KCl₂ in C2/m, (010) surface, 8.6 Å film; HSE; computed minimum direct band gap: 3.580 eV